Compound  Space group  Theory  Remark  Result
rhombohedral FeVF₆  R3̄  hybrid DFT (HSE06)  -  formation energy from the elements -3.0 eV atom⁻¹
tetragonal NaNi₂As₂  I4/mmm  r2SCAN+rVV10  -  net magnetic moment μ 0.0 Bohr magnetons per atom
Mn4Ni3Cu3Be2  P-6m2  DFT (r2SCAN)  -  max. atomic moment 3.90 Bohr magnetons; magnetization 0.00 T; absolute DOS spin polarization at E_F 0.0 %; energetic preference for ferromagnetism over the lowest-lying alternative ordering -81 meV per magnetic atom
orthorhombic NiCoFeO₄  Imma  r2SCAN+U  -  calculated electronic band gap 0.0 eV
tetragonal K₄NdPt₄  I4/m  DFT (r2SCAN)  4f moments left out  net magnetic moment μ 0.0 Bohr magnetons per atom
rhombohedral CsBiS₂  R3̄m  r2SCAN+rVV10  -  net magnetic moment μ 0.0 Bohr magnetons per atom
orthorhombic HgIBr  Pmc2₁  r2SCAN+rVV10  -  formation energy from the elements -0.4 eV atom⁻¹
monoclinic FeWCl₆  Cc  r2SCAN+rVV10  -  max. atomic moment 3.61 Bohr magnetons; magnetization 0.13 T